Simulation summary

formula	space group	method	calculated G₀W₀ quasiparticle band gap [eV]
AlV₃O₉	C2/c	G0W0 from r²SCAN	4.56